Simulation summary

| Compound | System | Method | Remark | Minimum segregation energy over all sites, referenced to an interstitial site in bulk CoSi$_{2}$ (negative = attractive) [eV] |
|---|---|---|---|---|
| interstitial B at the Σ11 (113)[1-10] symmetric tilt grain boundary in fluorite CoSi2 | one solute atom per 0.94 nm² | PBEsol | not checked against measurements | -1.51 |
| B (interstitial) at the CoSi$_{2}$/3C-SiC coincidence interface ((111)∥(111), both Si-terminated) | one solute per 1.10 nm² of interface, lattice-matched at 9:13 surface cells with a 13.9° twist, mismatch strain of 1.5% and 1.5% taken up by SiC | RPBE | not checked against measurements; an idealized interface, with no sites tried inside the SiC | -2.71 |